Crystal, Space group, Functional, Zn NQCC (absolute value) [MHz], Highest pure quadrupole resonance frequency of zinc [MHz], Electric field gradient (EFG) V_zz at manganese nuclei [×10²¹ V/m²], Mn quadrupolar asymmetry parameter η_Q, Mn NQCC (absolute value) [MHz], Highest pure quadrupole resonance frequency of manganese [MHz]
MgZnMnSiO6, Cmce, r2SCAN+U, 10.4, 3.09, -4.55, 0.14, 36.3, 10.8